Simulation summary

| Formula | Space group | Case | measured | Method | Remark | Result |
|---|---|---|---|---|---|---|
| Ag2MgSiSeS3 | No. 8 | temperature: 600, phases: crystal | - | DFT (r2SCAN) | - | volume of the crystal at 600 K, by ab initio dynamics 22.86 Å³ per atom |
| Ruddlesden–Popper Na2Gd2Ti3O10 | - | - | - | DFT (r2SCAN) | - | largest atomic moment 6.91 μB; magnetisation 0.00 T; lead of parallel spins over the best other order -1 meV per magnetic atom |
| ThCr2Si2-type PrNi2As2 | - | - | - | DFT (r2SCAN) | - | width of the hyperbolic range of photon energy 0.00 eV; chroma C* 11; lightness L* 74; redness a* 6; yellowness b* 9; least plasma energy over polarisations 4.17 eV |
| HfV2O6 | No. 12 | - | - | Boltzmann equation in the hybrid HSE06 | without scattering by spins | ratio of the best direction's lattice thermal conductivity to the worst's at 300 K by the Boltzmann equation in HSE06 1.72; lattice thermal conductivity in its worst direction at 300 K by the Boltzmann equation in HSE06 5.90 W/(m K); mean lattice thermal conductivity at 300 K by the Boltzmann equation in HSE06 8.01 W/(m K) |
| Sc6MoO12 | R-3 | - | - | DD-r²SCANH with spin-orbit coupling | - | excess of the least direct gap over the band gap by DD-r2SCANH 0.09 eV |
| In4(P2S6)3 | No. 14 | - | density 3.24 g/cm³ (low-temperature monoclinic, single crystal) | r²SCAN+rVV10 | - | density 3.23 g/cm³; energy above competing phases -48 meV/atom; cohesive energy 3.61 eV/atom |
| stannite Cu2CdGeSe4 | - | - | band gap 1.29 eV (α, stannite type) | hybrid DFT (HSE06) | - | calculated band gap 0.9 eV |
| ordered Mg0.25Zn0.75S | No. 215 | - | - | HSEsol | - | magnetic moment 0.0 μB per atom |
| Ca2PdCu2 | No. 71 | - | - | linear response in r²SCAN | - | electron-phonon coupling λ 0.25 |
| Zr3O2 | No. 167 | - | - | DFT (r2SCAN) | - | phonon-limited resistivity at 300 K along the best direction in r2SCAN, with any correction for spin-orbit coupling 56.12 μΩ cm |
| Cd3Se2S | No. 9 | - | - | vdW-DF-cx | - | volume 27 Å³ per atom |
| Au3GeP7 | No. 11 | - | - | Boltzmann equation in the hybrid HSE06 | without scattering by electrons; metallic, and in good metals electrons carry most of the heat; the lattice part leaves out scattering by electrons, so may be too high | ratio of the lattice thermal conductivity in HSE06 at 300 K in the best direction to that in the worst 1.5; lattice thermal conductivity in HSE06 at 300 K in the worst direction 1.34 W/(m K); mean lattice thermal conductivity at 300 K by the Boltzmann equation in HSE06 1.59 W/(m K) |
| Ba3Cd2Bi2Sb2 (401) | No. 12 | - | - | r²SCAN+rVV10 | - | work function 3.8 eV |
| La2NBr2F | Ibam | - | - | r²SCAN, with a whole hole | - | cross-section at the first peak of the N K edge with a whole hole 2.395 Mb; first peak of the N K edge with a whole hole 400.3 eV; first inflection of the N K edge with a whole hole 397.1 eV; tallest peak of the N K edge with a whole hole 400.3 eV |
| ThSbSe | No. 129 | - | - | rev-vdW-DF2 | - | formation energy -1.3 eV per atom |
| ordered GeTe0.75Se0.25 | No. 13 | - | - | r²SCAN+rVV10 | - | volume 26 Å³ per atom |